Task: estimate the DFT (PBEsol) result for I1 Mn1 P1 Zn1 (No. 8) (+2.25% biaxial strain parallel to (010)).
Answer: calculated E_gap 0.00 eV

Task: estimate the DFT (PBE) result for Co2 Fe2 N1 (No. 123) (under biaxial strain of +1.6% in the (001) plane, other dimensions fixed).
Answer: calculated E_gap 0.00 eV